PBEsol run on triclinic CuTiO₃ [P1̄], N substitutional on O (site 3 of 3), 1 in 18 finished: net spin moment of the cell = 0.963 μB, largest spin moment on one atom = 0.516 μB
AM05 run on elpasolite Cs₂NaSbCl₆, neutral Sb-site vacancy, 40-atom cell finished: net spin moment of the cell = 0.983 μB, largest spin moment on one atom = 0.193 μB
TASK run on chalcopyrite ZnGeAs₂ [I4̄2d], Fe substitutional on Zn, 1 in 8 finished: net spin moment of the cell = 3.997 μB, largest spin moment on one atom = 3.442 μB
DD-RSH-CAM run on tetragonal RaCdSbF [P4/nmm], neutral Cd on the Sb site, 32-atom cell (remark: doubtful) finished: net spin moment of the cell = 1 μB, largest spin moment on one atom = 0.075 μB
r2SCAN run on cubic SiC₂N₄ [Pn3̄m], Pt substitutional on Si, 1 in 8 finished: net spin moment of the cell = 4 μB
LDA run on rutile GeO₂, Bi substitutional on Ge, 1 in 8 (remark: doubtful) finished: net spin moment of the cell = 0.249 μB, largest spin moment on one atom = 0.084 μB
r2SCAN run on monoclinic Cr₂MnZnF₈ [C2/m], neutral interstitial Li atom, 24-atom cell (remark: not the ground state) finished: net spin moment of the cell = 25 μB, largest spin moment on one atom = 4.382 μB
LDA run on GaBP2 [P3m1], neutral Ga vacancy (site 2 of 2), 32-atom cell (remark: doubtful: the moment doesn't fit the electron count, so bands are partly filled on this k-mesh) finished: net spin moment of the cell = 0.672 μB, largest spin moment on one atom = 0.052 μB
r2SCAN+D3(BJ)-ATM run on monoclinic Ga₂Al₂PAs₃ [Cm], neutral Ga-site vacancy (site 3 of 3), 32-atom cell (remark: doubtful: the moment doesn't fit the electron count, so bands are partly filled on this k-mesh) finished: net spin moment of the cell = 1.556 μB, largest spin moment on one atom = 0.334 μB
LDA run on orthorhombic Li₂SiO₃ [Cmc2₁], Al substitutional on Si, 1 in 6 finished: net spin moment of the cell = 1 μB, largest spin moment on one atom = 0.361 μB
vdW-DF2 run on stannite-type Cu₂CdSnTe₄, Pb substitutional on Cd, 1 in 4 finished: net spin moment of the cell = 0.012 μB, largest spin moment on one atom = 0.001 μB
HSE06 run on rhombohedral AcRhH₆ [R3̄m], Ni substitutional on Rh, 1 in 4 (remark: doubtful) finished: net spin moment of the cell = 0.250 μB, largest spin moment on one atom = 0.118 μB
PBEsol+D3(BJ) run on Li2HgBr4 [P-42m], Ga substituting for Hg, 1 in 4 (remark: doubtful) finished: net spin moment of the cell = 0.380 μB, largest spin moment on one atom = 0.059 μB
PBEsol run on monoclinic Mn₄SnO₈ [C2/m], S substitutional on O (site 2 of 3), 1 in 16 (remark: not the ground state) finished: net spin moment of the cell = 32 μB, largest spin moment on one atom = 3.422 μB
r2SCAN+D3(BJ)-ATM run on rhombohedral BaBiO₃ [R3], Se substitutional on Bi (site 2 of 2), 1 in 8 finished: net spin moment of the cell = 1 μB, largest spin moment on one atom = 0.134 μB
r2SCAN run on rutile SnO2 [P42/mnm], Ru substituting for Sn, 1 in 8 finished: net spin moment of the cell = 2 μB, largest spin moment on one atom = 1.311 μB
rev-vdW-DF2 run on orthorhombic MgSnZn₂O₄ [Pmm2], neutral Sn-site vacancy, 32-atom cell (remark: doubtful) finished: net spin moment of the cell = 0.435 μB, largest spin moment on one atom = 0.062 μB
M08-SO run on rhombohedral GaAl₆P₄As₃ [R3m], neutral As-site vacancy (site 2 of 3), 42-atom cell (remark: doubtful) finished: net spin moment of the cell = 1 μB
TASK run on monoclinic ThPbI₅Br [Cc], Ta substitutional on Th, 1 in 4 finished: net spin moment of the cell = 1.002 μB, largest spin moment on one atom = 0.817 μB
r2SCAN run on rhombohedral Zn₂InAl₃O₈ [R3̄m], neutral Zn on the Al site, 28-atom cell finished: net spin moment of the cell = 1 μB, largest spin moment on one atom = 0.149 μB
r2SCAN run on orthorhombic AgCu₂PS₄ [Pmn2₁], Ir substitutional on Ag, 1 in 4 finished: net spin moment of the cell = 2 μB, largest spin moment on one atom = 0.816 μB
rVV10 run on trigonal W₂Mo₂STe₇ [P3m1], Sn substitutional on W (next to 6 Te), 1 in 6 (remark: doubtful: the moment doesn't fit the electron count, so bands are partly filled on this k-mesh) finished: net spin moment of the cell = 0.998 μB, largest spin moment on one atom = 0.271 μB
rMS-RPBEl run on monoclinic KB₃H₈ [P2₁/m], C substitutional on B (4-fold site), 1 in 12 finished: net spin moment of the cell = 1 μB, largest spin moment on one atom = 0.254 μB
HSE06 run on luzonite Cu₃AsS₄, Cr substitutional on As, 1 in 4 finished: net spin moment of the cell = 1.171 μB, largest spin moment on one atom = 2.263 μB